DFT results

We ran r2SCAN+rVV10 on single-layer MoS2 after substitution of 1.4 S/nm² by Cl (1.40 nm² surface cell) and found that its total number of ruptured back bonds in the cell is 0.0.

When the bond scission of adsorbed CH2NH that gives CH2* and NH* on the Si-terminated (110) surface of Mo3Si is calculated with r2SCAN+rVV10//rev-vdW-DF2 (remark: not checked against measurements), the ΔE_rxn (species adsorbed separately) is -0.21 eV.

We ran DFT (PBEsol) on polar o-Hf0.5Zr0.5O2 co-doped with cation-site Nb (12.5%) and anion-site N (6.25%) (fully relaxed, one Hf14Zr14Nb4O60N4 special quasirandom structure (SQS), single-domain, x_1 along the long axis and x_3 along P, with P referenced to fluorite) (remark: not checked against measurements) and found that its piezoelectric tensor component e33 is -1.29 C/m2, its piezoelectric tensor component e31 is -1.89 C/m2, its piezoelectric tensor component e32 is -1.71 C/m2, its piezoelectric tensor component e15 is -0.37 C/m2 and its piezoelectric tensor component e24 is 0.81 C/m2.

When the MoO2Cl2 adsorption complex on clean Ni(111) (coverage 1.20 per nm², reacted: split into MoO2Cl (on Ni) and Cl (on Ni), 1 Mo-Cl bond opened) is calculated with r2SCAN+rVV10 (remark: this method missed its lab check; other products may be lower), the reactive chemisorption energy, gas-phase reference (negative = exothermic) is -3.05 eV.

We ran HSE06 on r2SCAN geometries on an O atom (bonded to 3 In and 1 Ga; 2.73 Å from the defect) at an O vacancy holding one H (charge -1; as H on metal; the missing O was bonded to 3 In and 1 Ga; nearest metals In at 2.1 Å, Ga at 2.2 Å, In at 2.5 Å, In at 2.7 Å and In at 3.7 Å) in a-In-Ga-O (cation ratio In:Ga = 3:1) (remark: such values missed their lab check; a learned potential made the glass; it may ionize in a larger cell; metals trap two of the electrons, and in HSE06 such forms are almost never as stable as charge +1) and found that its C_Q(¹⁷O) is 0.97 MHz.

When a 6-atom Pt cluster on bare cubic TaN(100), distorted (lowest form found, unreacted with the surface) is calculated with r2SCAN+rVV10 (remark: this method missed its lab check; the slab's magnetism may be an artefact; a soft, vacancy-free slab, unlike the real crystal), the formation energy per atom with respect to bulk metal is 0.24 eV, the binding energy per atom relative to free atoms (positive = bound) is 5.87 eV and the reaction energy for dissociation into adsorbed fragments of 3 and 3 atoms is 1.73 eV.

When a C atom (in C2H4O; bonded to H, O and C, and to N of the surface) of reacted MeCHO (inserted into a surface Si-N bond) on amorphous Si3N4 with areal densities of 4.3 × 10¹⁴ NH2/cm² and 4.3 × 10¹⁴ NH/cm² (adsorption density 0.86 nm⁻²) is calculated with HSE06 ΔSCF on r2SCAN+rVV10 geometries (remark: not checked against measurements; one small patch, and a learned potential made the glass; the surface is metastable, as it has a lower form; other products may be lower), the core-level C 1s binding-energy shift (relative to C bonded to H, O and C in gaseous MeCHO) is -3.01 eV.

We ran transition-state theory on rev-vdW-DF2//r2SCAN+rVV10 on the reaction O-[C3H9Si]* + Ru(EtCp)(dmpd) → O-Ru(EtCp)* + [C3H9Si]dmpd (Ru(EtCp)(dmpd) = (2,4-dimethylpentadienyl)(ethylcyclopentadienyl)ruthenium) at a full inhibitor layer of (dimethylamino)trimethylsilane (bound by SiMe3(NMe2) + H* → SiC3H9* + C2H7N; 2.8 per nm²), less one molecule per cell, on a-SiO2 (4.1 OH/nm²) (cell footprint 1.45 nm², gas pressure set to 10 Pa) (remark: not checked against measurements; a higher saddle may lie on the way; from a constrained structure, not a true saddle; one patch of a glass that a learned potential made; the slab has a lower form; with estimated vibrations) and found that its decadic logarithm of the rate coefficient in s⁻¹ for reaction out of the adsorbed state at 250 °C is -13.8.

When cyclo[CH(SiI)CHCHCHCH] adsorbed on Sc/Si-terminated ScSi(010) (axes c < a < b) is calculated with optB88-vdW//rev-vdW-DF2 (remark: the same calculation in rev-vdW-DF2 missed its lab check; some starts fell apart, so it may be short-lived), the formation energy with HI(g), SiH4(g), CH4(g) and H2(g) as reference species is 3.61 eV.

We ran r2SCAN+rVV10 on the reaction In(CH3)3(g) + NH2* → NH(In(CH3)2)* + CH4(g) (exchange with a surface group; the two bonds swap partners) at a surface Ga atom on otherwise hydrogen-covered GaN(0001) surface (fractional H surface coverage 0.75, Ga-H at a neighbouring site, slab supercell with 1.05 nm² surface area per side) (remark: not checked against measurements; the surface rearranged as it relaxed) and found that its E_rxn (separated products vs. separated reactants) is -0.94 eV, its reaction energy from separated reactants to adsorbed products, before desorption is -1.25 eV and its product desorption energy is 0.30 eV.

When the reaction CH3NC(CH3)NCH* + O* → CH3NC(CH3)NC* + OH* on Rh(111) is calculated with harmonic transition-state theory on RPBE//rev-vdW-DF2, the log10 k_fwd (s⁻¹ per site, unit coverages) at 200 °C is -0.9, the log10 k_fwd (s⁻¹ per site, unit coverages) at 300 °C is 1.7, the log10 k_fwd (s⁻¹ per site, unit coverages) at 400 °C is 3.5 and the common logarithm of the rate constant of the back reaction in s⁻¹ per site, at 300 °C and unit coverages is 0.1.

We ran r2SCAN ΔSCF on r2SCAN+rVV10 geometries on a Si atom (bonded to O and 3 C) of intact adsorbed SiMe3(OMe) on pristine NiAl(110) (adsorption density 1.08 nm⁻²) (remark: not checked against measurements) and found that its initial-state part of the Si 2p3/2 shift (relative to Si bonded to O and 3 C in gaseous SiMe3(OMe), after adding the adsorbate-free surface's work function) is 1.83 eV.

We ran HSE06 hybrid DFT on C_i in beta-gallia [C2/m] (ground-state configuration in each charge state) (remark: not checked against measurements) and found that its charge-state +4 relaxation volume, Fermi level pinned to the valence band edge is 14.6 Å^3, its relaxation volume in charge state +4 with the Fermi level at the conduction band minimum is 44.2 Å^3, its slope of defect formation energy vs. (001) biaxial tensile strain, charge state +4, Fermi level at VBM is -131 meV/% and its strain derivative of the defect formation energy under uniaxial tension along [100], charge state +4, Fermi level at the VBM is 60 meV/%.

We ran r2SCAN+rVV10 on the band of the antisymmetric Al-O stretch of OH bonded to two Al (mixed with the skeletal bend at Al bonded to six O; bend of OH bonded to two Al; one mode per cell) at the reacting site after the step O-H* + O-HfCl3* → (O)2HfCl2* + HCl (earlier: HfCl4 binds at O-H and loses Cl as HCl) on α-Al2O3(0001) (hydroxylated, bridging OH: 15.3 nm⁻²) (cell area 1.4 nm²) (remark: the product may have lower forms) and found that its average bond length for the stretching mode is 1.831 Å and its Cartesian interatomic force constant along the bond is 9.5 eV/Å².

When tetragonal LaPd2Al2 [P4/nmm] (r2SCAN-relaxed structure) is calculated with PBEsol + Boltzmann transport with a constant relaxation time (remark: the same calculation in r2SCAN missed its lab check on Hall coefficients for a constant mean free path; the mean Hall coefficient's sign depends on the scattering that is assumed; so anisotropic that a polycrystal's value can lie far from the mean), the low-field Hall coefficient R_0 for H ∥ a at T = 295 K is 0.866 ×10⁻¹⁰ m³/C, the ordinary Hall coefficient R_0 in the low-field limit (T = 295 K, H ∥ c, negative for electrons) is 1.89 ×10⁻¹⁰ m³/C and the ordinary ⟨R_H⟩ (295 K, B → 0, orientation average) is 1.21 ×10⁻¹⁰ m³/C.

When a Zn atom (bonded to 4 O; 3.37 Å from the defect) at interstitial H (charge -1; as a hydroxyl; nearest metals Zn at 2.4 Å, In at 2.6 Å, In at 2.8 Å, In at 2.9 Å and In at 3.1 Å) in amorphous In-Ga-Zn oxide (In:Ga:Zn = 5:1:6) is calculated with r2SCAN meta-GGA (remark: not checked against measurements; a learned potential made the glass; metals trap two of the electrons, and in HSE06 such forms are almost never as stable as charge +1; includes a lasting rearrangement of the glass; without the cell's charged background, about 0.2 eV higher per unit of positive charge; with the core hole its sign may differ), the initial-state Zn 1s core-level shift (CLS) from the mean Zn binding energy in the defect-free film is 0.39 eV and the initial-state ΔBE(Zn 1s) vs. the same atom without the defect is 0.17 eV.

When the (001) twin grain boundary in monoclinic ZrO2 is calculated with r2SCAN meta-GGA (remark: may depend on the cell's size), the closest O-O contact distance is 2.52 Å, the d_min(O-Zr) is 2.02 Å and the closest Zr-Zr contact distance is 3.34 Å.

We ran r2SCAN+rVV10 on w-AlN:Gd with Gd at 33.3% of cation sites ((0001)-oriented film at +3% biaxial strain, single Al32Gd16N48 special quasirandom structure) (remark: this method missed its lab check) and found that its ε_∞ perpendicular to c is 5.46 and its electronic dielectric constant along [0001] is 5.50.

We ran LAK on r2SCAN geometries on an O atom (bonded to 1 Ga and 3 Zn at 1.87 to 2.09 Å) in amorphous Ga-Zn oxide (Ga:Zn = 1:1) (defect-free, quenched sample 1) (remark: such values missed their lab check; a learned potential made the glass) and found that its C_Q(¹⁷O) is -3.50 MHz.

When gas-phase negative ion formation via e⁻ + HfH2Cl2 → HfH2Cl⁻ + Cl is calculated with CCSD(T)//ωB97X-D3(BJ) (remark: not checked against measurements), the thermochemical onset at 0 K is 4.62 eV.

When Cu(100) with 1/4 ML of substitutional Al in the topmost layer is calculated with r2SCAN+rVV10 (remark: the added element's arrangement is assumed), the d-band centre of top-layer Cu with respect to E_F is -2.74 eV.

When a surface O atom (bonded to N of the adsorbate; 2.2 Å above the adsorbate-free surface's top heavy atom) beside reacted NF3 (split into NO (with O from the slab, with no bond to the surface) and 3 × F (on Hf)) on bare monoclinic HfO2(-111) (coverage 0.76 per nm²) is calculated with r2SCAN on r2SCAN+rVV10 geometries (remark: other products may be lower), the net Bader charge of the oxygen atom in the ground state is -0.57 e.

When V_C in 4H-silicon carbide [P6_3mc] (4H host, nearly Cs-symmetric S = 1/2 center at the carbon k site, net charge +1) is calculated with PBEsol on HSE06 geometries, the combined contribution of all carbon atoms to the net spin magnetisation is 0.30 electrons and the combined contribution of all silicon atoms to the net spin magnetisation is 0.70 electrons.

When the gas-phase dissociative electron attachment e⁻ + FeCp(SiH3)(CO)2 → FeCp(SiH3)(CO)⁻ + CO is calculated with PBE0-D3(BJ)//ωB97X-D3(BJ) (remark: not checked against measurements; the double hybrid and the other functionals disagree), the thermochemical onset at 0 K is 0.33 eV.